According to r2SCAN+rVV10 (on a learned potential's structures, which DFT didn't relax again where its forces were small, with any size correction from that potential's own relaxations), CsTl3Cl4 (Im-3m) (ion: Cl, by: vacancy, directions: 3) has a migration barrier for Cl by vacancies in all three directions of 0.24 eV.